HSE06 at r²SCAN's lattice predicts that B_Be in alpha-beryllium oxide (q = -1, point group Cs) has a mean distance from B to 3 O neighbours (for the defect's B) of 1.533 Å.